First-principles data

DFT-r2SCAN predicts that orthorhombic Ba$_3$Au$_4$Ge$_4$ (space group Immm) has a density of 8.78 g/cm³, an energy above competing phases of 21 meV/atom, a cohesive energy of 3.85 eV/atom and a states at Fermi level of 0.50 per eV per atom.

DFT-r2SCAN predicts that TiCoGe (space group P-62m) has a density of 7.27 g/cm³, an energy above competing phases of -16 meV/atom, a cohesive energy of 5.00 eV/atom and a states at Fermi level of 0.29 per eV per atom.

DFT-r2SCAN gives monoclinic Gd$_3$SbO$_3$ (space group C2/m) a density of 7.89 g/cm³, an energy above competing phases of 13 meV/atom and a cohesive energy of 6.34 eV/atom.

DFT-r2SCAN predicts that orthorhombic La$_4$Rh$_3$Au (space group Pmm2) has a density of 8.94 g/cm³, an energy above competing phases of 29 meV/atom and a states at Fermi level of 0.58 per eV per atom.

DFT-r2SCAN gives cubic Ti$_3$Ru$_4$Si (space group Im-3m) a density of 8.66 g/cm³, an energy above competing phases of 19 meV/atom, a cohesive energy of 6.37 eV/atom and a states at Fermi level of 0.11 per eV per atom.

DFT-r2SCAN predicts that cubic Sc$_2$OsAu (space group Fm-3m) has a density of 11.20 g/cm³, an energy above competing phases of 98 meV/atom, a cohesive energy of 5.53 eV/atom and a states at Fermi level of 0.56 per eV per atom.

r2SCAN+rVV10 predicts that monoclinic SnW$_2$O$_8$ (space group C2/c) has a density of 7.43 g/cm³, an energy above competing phases of 115 meV/atom and a cohesive energy of 6.03 eV/atom.

DFT-r2SCAN predicts that tetragonal HgBeTe2 (space group I-42d) has a density of 6.85 g/cm³, an energy above competing phases of 19 meV/atom and a cohesive energy of 2.51 eV/atom.

DFT-r2SCAN predicts that orthorhombic Mg$_5$Se$_4$S (space group Immm) has a density of 3.92 g/cm³, an energy above competing phases of 17 meV/atom and a cohesive energy of 3.66 eV/atom.

r2SCAN+rVV10 gives trigonal Hg$_2$TeS (space group P3m1) a density of 7.74 g/cm³, an energy above competing phases of 70 meV/atom, a cohesive energy of 1.90 eV/atom and a states at Fermi level of 0.05 per eV per atom.

DFT-r2SCAN gives tetragonal AgCuHgSiSe$_4$ (space group I-4) a density of 6.17 g/cm³, an energy above competing phases of 8 meV/atom and a cohesive energy of 3.08 eV/atom.

DFT-r2SCAN gives rhombohedral Ti$_5$Sn$_2$ (space group R-3m) a density of 6.12 g/cm³, an energy above competing phases of 36 meV/atom, a cohesive energy of 4.60 eV/atom and a states at Fermi level of 0.51 per eV per atom.

DFT-r2SCAN gives tetragonal Ga$_2$SiTe (space group I-42d) a density of 4.75 g/cm³ and an energy above competing phases of 21 meV/atom.

DFT-r2SCAN gives D019 Fe$_3$Sn a density of 8.39 g/cm³, an energy above competing phases of 68 meV/atom, a cohesive energy of 4.23 eV/atom and a states at Fermi level of 0.55 per eV per atom.

DFT-r2SCAN predicts that hexagonal ThMn$_2$Co$_3$ (space group P6/mmm) has a density of 9.46 g/cm³, an energy above competing phases of 109 meV/atom, a cohesive energy of 4.50 eV/atom and a states at Fermi level of 0.96 per eV per atom.

DFT-r2SCAN gives monoclinic Zn$_2$GeSiN$_4$ (space group P2$_1$) a density of 5.51 g/cm³, an energy above competing phases of 6 meV/atom and a cohesive energy of 4.46 eV/atom.

r2SCAN+U gives 1:2 ordered perovskite Ba$_3$CoTa$_2$O$_9$ a density of 7.87 g/cm³ and an energy above competing phases of -62 meV/atom.

r2SCAN+rVV10 predicts that CdSn2As2 (space group I41/amd) has a density of 5.61 g/cm³, an energy above competing phases of 58 meV/atom, a cohesive energy of 2.96 eV/atom and a states at Fermi level of 0.21 per eV per atom.

r2SCAN+rVV10 gives Ge2Te3 (space group Cc) a density of 5.42 g/cm³, an energy above competing phases of 99 meV/atom and a cohesive energy of 3.08 eV/atom.

r2SCAN+U predicts that Ba4Mn3O10 (space group Cmce) has a density of 6.08 g/cm³ and an energy above competing phases of -10 meV/atom.

optB86b-vdW gives monoclinic CaIn$_2$F$_8$ (space group P2$_1$/c) a density of 4.27 g/cm³ and an energy above competing phases of 57 meV/atom.

DFT-r2SCAN gives orthorhombic Er$_3$Pt$_2$Si$_3$ (space group Cmcm) a density of 10.67 g/cm³, an energy above competing phases of 0 meV/atom and a states at Fermi level of 0.25 per eV per atom.

r2SCAN+rVV10 gives rhombohedral CsBeCl$_3$ (space group R3m) a density of 2.92 g/cm³, an energy above competing phases of 40 meV/atom and a cohesive energy of 3.71 eV/atom.

DFT-r2SCAN predicts that tetragonal Ca$_2$BiF (space group P4/nmm) has a density of 4.44 g/cm³, a cohesive energy of 3.88 eV/atom and a states at Fermi level of 0.018 per eV per atom.

DFT-r2SCAN gives Ba4SrO5 (space group R-3m) a density of 5.83 g/cm³, an energy above competing phases of 15 meV/atom and a cohesive energy of 5.20 eV/atom.

vdW-DF3-opt2 gives orthorhombic HfSb (space group Cmcm) a density of 11.00 g/cm³, an energy above competing phases of -86 meV/atom and a states at Fermi level of 0.59 per eV per atom.

rev-vdW-DF2 predicts that rhombohedral Th$_2$SI$_2$ (space group R-3m) has a density of 7.87 g/cm³, an energy above competing phases of -6 meV/atom and a states at Fermi level of 0.52 per eV per atom.

DFT-r2SCAN predicts that cubic Rb$_2$LiTbCl$_6$ (space group Fm-3m) has a density of 3.28 g/cm³ and an energy above competing phases of 4 meV/atom.

DFT-r2SCAN gives hexagonal Ba$_3$(BO$_3$)As (space group P6$_3$/mmc) a density of 4.91 g/cm³, an energy above competing phases of -42 meV/atom and a cohesive energy of 5.48 eV/atom.

DFT-r2SCAN predicts that AcNiZn2 (space group Cmcm) has a density of 8.66 g/cm³, an energy above competing phases of -13 meV/atom, a cohesive energy of 3.12 eV/atom and a states at Fermi level of 0.46 per eV per atom.

DFT-r2SCAN predicts that orthorhombic CaSnN2 (space group Pna2_1) has a density of 4.70 g/cm³, an energy above competing phases of 25 meV/atom and a cohesive energy of 4.31 eV/atom.

DFT-r2SCAN gives tetragonal ScNi$_2$Si$_2$ (space group I4/mmm) a density of 5.29 g/cm³, an energy above competing phases of -36 meV/atom, a cohesive energy of 5.34 eV/atom and a states at Fermi level of 0.68 per eV per atom.